{"formula": "Cs₂K₂O₄Os", "sg": "C2/m, #12", "case": "(010) surface plane, 6.4 Å film", "xc": "HSE06", "ionization potential (IP) [eV]": 2.13}
{"formula": "lithium zinc germanate (Li₂ZnGeO₄)", "sg": "Pmn2₁, #31", "case": "(010) surface plane, 11.0 Å film", "xc": "PBEsol", "ionization potential (IP) [eV]": 6.15}
{"formula": "AlPSiS", "case": "sheet", "xc": "PBEsol", "remark": "doubtful", "ionization potential (IP) [eV]": 6.29}
{"formula": "Ba2SrSeO6", "sg": "Fm-3m", "case": "(110) surface, 11.8 Å film", "xc": "r2SCAN", "ionization potential (IP) [eV]": 4.80}
{"formula": "WSTe", "case": "sheet", "xc": "HISS", "ionization potential (IP) [eV]": 5.46}
{"formula": "Cd₃S₂Te₃Zn₂", "sg": "R3m, #160", "case": "(112̄0) surface plane, 8.5 Å film", "xc": "GAM", "ionization potential (IP) [eV]": 5.38}
{"formula": "RaTe", "case": "(110) film, about 13 Å thick, with Sr for the outermost Ra", "xc": "HSE03", "ionization potential (IP) [eV]": 4.54}
{"formula": "Br₄CaTl₂", "sg": "C2/m, #12", "case": "(100) surface plane, 12.2 Å film", "xc": "r2SCAN+SOC", "ionization potential (IP) [eV]": 6.50}